Sr at the Hf position complexed with Sn at the Hf position in monoclinic HfO2 (charge -1, spin 1/2, about C1 symmetry, nucleus: O with 1 O at 2.12 Å and 3 Hf at 2.14 to 2.19 Å, with the most spin) was studied in PBEsol on HSE06 geometries (remark: this charge is never the stable one), where its isotropic ¹⁷O hyperfine coupling a equals -50.1 MHz, its axial ¹⁷O hyperfine coupling b (A∥ = a + 2b) equals -74.8 MHz, its quadrupole coupling eQVzz/h of ¹⁷O equals -6.61 MHz and its net spin on the atom (in its Voronoi cell) equals 0.470 electrons. Within PBEsol on HSE06 geometries, Si at the Al position complexed with Si at the Al position in α-Al2O3 in R-3c (charge +1, spin 1/2, about C1 symmetry, nucleus: O with 1 Si at 1.73 Å and 3 Al at 1.89 to 2.07 Å, 1.73 Å from the atom with the most spin) (remark: this charge is never the stable one) is found to have an isotropic ¹⁷O hyperfine coupling a of -100 MHz, an axial ¹⁷O hyperfine coupling b (A∥ = a + 2b) of -7.43 MHz and a net spin on the atom (in its Voronoi cell) of 0.053 electrons.